{"compound": "β′-TiCu₄ (100) surface", "system": "t_film = 5.8 Å", "method": "EAM (force field)", "surface energy [J/m²]": 1.77}
{"compound": "K₂S₂O₅ (010) surface", "space_group": "P2₁/m", "system": "t_film = 9.2 Å", "method": "vdW-DF2", "remark": "doubtful: it includes the strain energy of another functional's geometry", "surface energy [J/m²]": 0.38}
{"compound": "CaLaRh4In2", "space_group": "P-6m2", "system": "(11-20) surface, 11.3 Å film", "method": "optB88-vdW", "remark": "doubtful: it includes the strain energy of another functional's geometry", "surface energy [J/m²]": 1.27}
{"compound": "PdGaAl (100) surface", "space_group": "I4mm", "system": "t_film = 6.7 Å", "method": "GGA-PBEsol", "surface energy [J/m²]": 1.28}
{"compound": "Ti₂VSi₂ (100) surface", "space_group": "P4/mbm", "system": "t_film = 12.9 Å", "method": "DFT-LDA", "remark": "doubtful: it includes the strain energy of another functional's geometry", "surface energy [J/m²]": 3.04}
{"compound": "TiNb₂Mo (110) surface", "space_group": "F4̄3m", "system": "t_film = 4.5 Å", "method": "DFT-LDA", "remark": "doubtful: it includes the strain energy of another functional's geometry", "surface energy [J/m²]": 2.42}
{"compound": "ScHfZn₂ (110) surface", "space_group": "P4/mmm", "system": "t_film = 6.9 Å", "method": "r²SCAN", "surface energy [J/m²]": 1.64}
{"compound": "InGaAlP3", "space_group": "Cmc21", "system": "(110) surface, 11.6 Å film", "method": "GAM", "remark": "doubtful: it includes the strain energy of another functional's geometry", "surface energy [J/m²]": 0.61}
{"compound": "Sc₂In₃ (100) surface", "space_group": "P4/m", "system": "t_film = 3.5 Å", "method": "r2SCAN+D3(BJ)", "surface energy [J/m²]": 1.28}
{"compound": "NbCu2", "space_group": "P6/mmm", "system": "(11-20) surface, 6.4 Å film", "method": "r2SCAN+SOC", "surface energy [J/m²]": 2.35}
{"compound": "indium(III) arsenide (001) surface", "space_group": "P4₂/mnm", "system": "t_film = 4.3 Å", "observed": "InAs (F-43m): surface energy 0.43 J/m² (single crystal, (110) face, indentation)", "method": "MACE-MPA-0 (machine-learned potential)", "surface energy [J/m²]": 0.45}
{"compound": "KCuFCl₂ (100) surface", "space_group": "I4/mcm", "system": "t_film = 13.9 Å", "method": "SevenNet-l3i5 (machine-learned potential)", "surface energy [J/m²]": 0.12}
{"compound": "Sc2Fe2CSn2", "space_group": "C2/m", "system": "(010) surface, 6.7 Å film", "method": "PET-OMat-S (machine-learned potential)", "surface energy [J/m²]": 1.36}
{"compound": "Ga₄AlP₃As₂ (112̄0) surface", "space_group": "R3m", "system": "t_film = 3.9 Å", "method": "DFT-LDA", "remark": "doubtful: it includes the strain energy of another functional's geometry", "surface energy [J/m²]": 0.74}
{"compound": "Ti2ZnAl3", "space_group": "P63/mmc", "system": "(10-10) surface, 13.3 Å film", "method": "GGA-PBEsol", "surface energy [J/m²]": 1.80}
{"compound": "Sr2AsCl", "space_group": "R-3m", "system": "(11-20) surface, 4.5 Å film", "method": "DFT-LDA", "surface energy [J/m²]": 0.78}
{"compound": "Ti₆MoCu (100) surface", "space_group": "I4/mmm", "system": "t_film = 4.3 Å", "method": "SOGGA", "remark": "doubtful: it includes the strain energy of another functional's geometry", "surface energy [J/m²]": 2.02}
{"compound": "Ta₂NiAl₃ (101̄0) surface", "space_group": "P6₃/mmc", "system": "t_film = 13.2 Å", "method": "GGA-PBEsol", "surface energy [J/m²]": 2.41}
{"compound": "KAgF₆ (112̄0) surface", "space_group": "R3̄m", "system": "t_film = 7.7 Å", "method": "DFT-LDA", "surface energy [J/m²]": 0.24}
{"compound": "YPd₄Sb₂ (001) surface", "space_group": "P4₂/mnm", "system": "t_film = 6.5 Å", "method": "SevenNet-0 (machine-learned potential)", "surface energy [J/m²]": 1.00}
{"compound": "Ca₄PdIn (001) surface", "space_group": "C2/c", "system": "t_film = 8.4 Å", "method": "MACE-MPA-0 (machine-learned potential)", "surface energy [J/m²]": 0.57}
{"compound": "ordered Cd₀.₈Zn₀.₂S (100) surface", "space_group": "Imm2", "system": "t_film = 8.1 Å", "method": "r²SCAN", "surface energy [J/m²]": 0.45}
{"compound": "NaCl-type radium oxide (110) surface", "system": "t_film = 16.0 Å", "method": "HSE", "surface energy [J/m²]": 0.62}
{"compound": "IrNi₅ (010) surface", "space_group": "Amm2", "system": "t_film = 7.6 Å", "method": "r²SCAN", "surface energy [J/m²]": 2.39}
{"compound": "α-cristobalite germania (100) surface", "system": "t_film = 5.0 Å", "method": "r²SCAN", "surface energy [J/m²]": 0.61}
{"compound": "Sr₅Si₄ (010) surface", "space_group": "C2/m", "system": "t_film = 7.2 Å", "method": "DFT-LDA", "remark": "doubtful: it includes the strain energy of another functional's geometry", "surface energy [J/m²]": 1.09}
{"compound": "V₃C₂ (0001) surface", "space_group": "R3̄c", "system": "t_film = 9.1 Å", "method": "r²SCAN", "surface energy [J/m²]": 3.52}
{"compound": "La2CuSn6", "space_group": "Amm2", "system": "(010) surface, 8.9 Å film", "method": "DFT-LDA", "remark": "doubtful: it includes the strain energy of another functional's geometry", "surface energy [J/m²]": 0.93}
{"compound": "orthorhombic copper germanium selenide (010) surface", "space_group": "Imm2", "system": "t_film = 5.8 Å", "method": "PET-MAD-S 1.6 (machine-learned potential)", "surface energy [J/m²]": 0.31}
{"compound": "MoAl₄ (001) surface", "space_group": "I4/m", "system": "t_film = 10.5 Å", "method": "r2SCAN+SOC", "remark": "doubtful: it includes the strain energy of another functional's geometry", "surface energy [J/m²]": 1.90}
{"compound": "BeZnTe₂ (010) surface", "space_group": "Pna2₁", "system": "t_film = 12.4 Å", "method": "rSCAN", "remark": "doubtful: it includes the strain energy of another functional's geometry", "surface energy [J/m²]": 0.32}
{"compound": "Sc₃Pt₂In (101) surface", "space_group": "P4/mmm", "system": "t_film = 6.3 Å", "method": "PET-OMat-S (machine-learned potential)", "surface energy [J/m²]": 1.29}